Computed values

- bixbyite indium sesquioxide, S interstitial defect, lowest-energy structure on the migration pathway: HSE (remark: a rival form or path lies close; not checked against measurements) relaxation volume (charge +2, Fermi level at the valence band top) 20.5 Å³, relaxation volume (charge +2, Fermi level at the conduction band bottom) 32.4 Å³
- hexagonal rhenium (Re) (P6_3/mmc), H interstitial defect, energetically preferred site, H with 6 neighboring Re: r²SCAN (remark: rough, from a coarse k-mesh) relaxation volume 1.8 Å³
- wurtzite aluminium nitride, O interstitial defect, lowest-energy structure on the migration pathway: r²SCAN (remark: not checked against measurements) relaxation volume (charge 0) 9.4 Å³
- β-Ga2O3 (C2/m), vacancy of O next to a vacancy of O, in its lowest form at each charge: HSE (remark: not checked against measurements) relaxation volume (charge +2, Fermi level at the valence band top) 0.0 Å³, relaxation volume (charge +2, Fermi level at the conduction band bottom) 14.9 Å³, slope of the formation energy with tensile biaxial strain in the (001) plane (charge +2, Fermi level at the valence band top) 76 meV/%, slope of the formation energy with tensile strain under uniaxial stress along [100] (charge +2, Fermi level at the valence band top) -18 meV/%